When Li2BaSiSe4 in Ama2 is calculated with an optimally tuned hybrid with spin-orbit coupling, the theoretical energy band gap is 4.33 eV. In the lab, Li2BaSiSe4 (tetragonal, I-42m) shows a band gap of 2.47 eV. We ran DFT-HSE06 on B₂SO₆ in C2 and found that its theoretical energy band gap is 8.52 eV.